4H-carborundum, Mg incorporated on the Si sublattice, 4H polytype, charge -1, spin 1/2, on the quasi-cubic site of Si, about Cs symmetry, nucleus: C with 3 Si at 1.82 to 1.83 Å and 1 Mg at 2.08 Å, 3.45 Å from the atom with the most spin, mean of 2 alike by DD-PBE0 on HSE06 geometries -> isotropic ¹³C hyperfine coupling constant 5.43 MHz, dipolar ¹³C hyperfine coupling constant T (A∥ = a_iso + 2T) 7.46 MHz, site spin magnetisation (Voronoi-cell integration) 0.072 electrons